Calculated properties

[MGGAC] Nb2Co [P-3m1]: net magnetization = 0.46 Bohr magnetons per atom